Simulation summary

With r²SCAN with spin–orbit coupling, we obtain for YFe$_{3}$Si$_{2}$ (No. 194) an orbital moments (spins along c, Y) of -0.005 μB and an orbital moments (spins along a, Y) of -0.016 μB. Calculations on carbon replacing oxygen in cristobalite-type BAsO$_{4}$ (under the most favorable growth conditions for the defect) with r²SCAN with HSE06 band edges (remark: further charges may be stable) yield a formation energy with Fermi level at valence band top (charge +3) of 0.03 eV. Calculations on TaPt$_{6}$In (No. 123) with r2SCAN yield a field gradient Vzz (Ta) of -1.90 ×10²¹ V/m², a quadrupole coupling size (Ta) of 146 MHz and a highest NQR line (Ta) of 31.2 MHz. With r²SCAN with HSE06 band edges, we obtain for Mn on Be's site in wurtzite BeSe (P63mc) (in the growth that favours it most) (remark: further charges may be stable) a formation energy with Fermi level in mid gap of 0.64 eV. Calculations on interstitial lead in B1 PbTe with HSE06 (remark: further charges may be stable) yield a transition level above valence band (+2/0) of 0.98 eV and a transition level below conduction band (+2/0) of 0.17 eV. Calculations on Nb$_{4}$RuPt$_{3}$ (No. 47) with r2SCAN yield a field gradient Vzz (Ru) of 0.81 ×10²¹ V/m² and a field gradient's asymmetry (Ru) of 0.68. Calculations on La$_{8}$NiAu$_{2}$ (No. 12) with r2SCAN yield a quadrupole coupling size (Au) of 268 MHz and a highest NQR line (Au) of 137 MHz. Calculations on SrRuOsO$_{6}$ (No. 149) with r2SCAN yield a rms displacement at 298 K (Sr, c) of 0.079 Å, a rms displacement at 298 K (Sr, perpendicular to c) of 0.095 Å, a rms displacement at 298 K (Ru, c) of 0.079 Å, a rms displacement at 298 K (Ru, perpendicular to c) of 0.065 Å, a rms displacement at 298 K (Os, c) of 0.078 Å and a rms displacement at 298 K (Os, perpendicular to c) of 0.064 Å. With r2SCAN, we obtain for Ni$_{5}$Ir$_{2}$GaSi$_{2}$ (No. 127) a field gradient Vzz (Ir) of -11.2 ×10²¹ V/m², a field gradient's asymmetry (Ir) of 0.89, a quadrupole coupling size (Ir) of 220 MHz and a highest NQR line (Ir) of 124 MHz. Calculations on the dicobalt silicide–β-Ga$_{2}$O$_{3}$($\bar{2}$01) interface with r²SCAN with HSE06 band edges (remark: this method failed its lab check) yield an electron barrier of 0.06 eV and a hole barrier of 4.13 eV. Calculations on TmOsB2 (Pnma) with r2SCAN yield a field gradient Vzz (Os) of 16.9 ×10²¹ V/m², a field gradient's asymmetry (Os) of 0.69, a quadrupole coupling size (Os) of 352 MHz, a highest NQR line (Os) of 190 MHz and a field gradient Vzz (B) of 0.38 ×10²¹ V/m². With r2SCAN, we obtain for Na3VOS3 (Cmc21) (at 300 K) a four phonon percent of heat carrying phonons scattering of 14 and a tunnelling percent of conductivity of 17.